| crystal | space group | case | functional | remark | mean electron mass [m_e] |
|---|---|---|---|---|---|
| ferroelectric lithium tantalate | - | - | hybrid DFT (HSE06) | - | 0.95 |
| C14H4Se12 | P-1 | - | SG4 | - | 2.46 |
| xenon difluoride (XeF2) | I4/mmm | uniaxial strain ∥ [001]: -0.75% | DFT (LDA) | - | 1.00 |
| C28H12F4N4O2S2 | P-1 | at 3 GPa | HSE06+D3(BJ) | doubtful | 1.28 |